DFT results

r2SCAN with HSE06 band edges run on monoclinic lanthanum tantalate, La vacancy finished: transition level ε(3+/2+) measured from the VBM = 0.38 eV, transition level ε(3+/2+) measured down from the CBM = 4.65 eV
r2SCAN+rVV10 with HSE06 band edges run on alpha-lead(II) oxide, substitutional C on the O site (remark: further charges may be stable) finished: transition level ε(4+/3+) measured from the VBM = 0.05 eV
DD-RSH-CAM run on scheelite-type YVO4 (space group I41/a), interstitial V finished: transition level ε(2+/0) measured from the VBM = 2.64 eV, transition level ε(2+/0) measured down from the CBM = 3.07 eV, transition level ε(0/-) measured down from the CBM = 0.95 eV
r2SCAN with HSE06 band edges run on ordered Sr0.75Ca0.25HfO3 (space group Pm, #6), substitutional F on the O site, Wyck. 1b, frac. coords. 0.07 0.5 0.51 (remark: further charges may be stable) finished: transition level ε(+/-) measured from the VBM = 5.83 eV, transition level ε(+/-) measured down from the CBM = 0.08 eV
r2SCAN+rVV10 with HSE06 band edges run on SrIn2Se4 (space group Fddd), Mn on In's site, site 32h at 0.09 0.0 0.95 finished: transition level ε(+/0) measured from the VBM = 0.43 eV, transition level ε(+/0) measured down from the CBM = 2.12 eV, transition level ε(0/-) measured from the VBM = 0.91 eV, transition level ε(0/-) measured down from the CBM = 1.64 eV
HSE06 hybrid DFT run on ZnBr2 (zinc bromide) (space group I4_1/acd, #142), substitutional O on the Br site, 16d site (0, 0.25, 0.0) finished: transition level ε(+/0) measured from the VBM = 0.68 eV, transition level ε(+/0) measured down from the CBM = 3.84 eV
HSE06 hybrid DFT run on Ca2CuZn2P3 (space group P6_3/mmc, #194), interstitial H atom finished: transition level ε(0/-) measured from the VBM = 0.02 eV, transition level ε(0/-) measured down from the CBM = 0.87 eV
DD-RSH-CAM run on chalcopyrite copper indium telluride, interstitial H atom finished: transition level ε(+/-) measured from the VBM = 0.67 eV, transition level ε(+/-) measured down from the CBM = 0.68 eV